Calculated properties

Mg$_{3}$Ag$_{2}$Ga$_{3}$ (Cmcm) | r2SCAN | atomic volume 18.9 Å³ per atom